Simulation summary

formula & symmetry & method & average volume per atom [Å³/atom] \\
\hline
Tl2BaThS4 & P2/m & r2SCAN+rVV10 & 30.0 \\